Calculated properties

* S substituting for Si at the coincidence interface of tetragonal MoSi2(110) with Si-terminated 3C-SiC(111), solute coverage 1 atom per 0.71 nm², 4:9 coincidence cell, 0.1° rotation, SiC strained -2% and -2.3%: PBEsol (remark: the same calculation in r2SCAN missed its lab check; an idealized interface, with no sites tried inside the SiC) Rice-Wang ΔW_sep per solute, solute retained on the cleaved MoSi2 surface (< 0 embrittling) -0.09 eV